Calculated properties

PET-MAD-S 1.6 (machine-learned potential) run on Sr2RuRhSi2 (P-4m2, tetragonal) finished: wavenumber of the lowest-lying optical phonon at the Brillouin zone centre (negative if imaginary) = 104.1 1/cm